Computed values

the aqueous cleavage of the Si-O bond of Si(OH)3-OAl(OH)3⁻ (a cluster model of a silicate of Al) by F⁻, 3 further explicit waters, etchant at 1 mol/L, associative path | r2SCAN-D4/SMD//B3LYP-D4 (remark: this method missed its lab check; continuum solvation is poor at so high a charge; includes the metal's uptake of water; the metal may hold too few waters; forms with a further bridge, which can be much lower, were left out) | Gibbs free energy of the first intermediate (adduct) relative to the separated reactants at 25 °C 52.0 kJ/mol | relative Gibbs energy of TS2 (hydrogen transfer, 25 °C, separated reactants as zero) 73.8 kJ/mol | Gibbs free energy change from the separated reactants to the second intermediate, an adduct, at 25 °C 62.1 kJ/mol | Gibbs free energy of TS3 (Si-O bond cleavage) relative to the separated reactants at 25 °C 80.0 kJ/mol
reaction SiF3-SiH(SiH3)2 + F⁻ (Si-Si cleavage, aqueous, Si cluster model), plus 3 explicit H2O, etchant conc. 1 M, proceeding associatively | ωB97M-V/C-PCM//B3LYP-D4 (remark: this method missed its lab check) | Gibbs free energy of the first intermediate (adduct) relative to the separated reactants at 25 °C -28.5 kJ/mol | Gibbs free energy of TS2 (Si–O bond formation) relative to the separated reactants at 25 °C -15.2 kJ/mol | Gibbs free energy change from the separated reactants to the second intermediate, an adduct, at 25 °C -16.8 kJ/mol | relative free energy of TS3 with respect to the isolated reactants (Si-Si bond scission, at 25 °C) 21.3 kJ/mol | Gibbs free energy of intermediate 3 (bond cleaved, new group on the central atom) relative to the separated reactants at 25 °C 3.8 kJ/mol | free energy of the product complex with respect to the isolated reactants at 25 °C -128.5 kJ/mol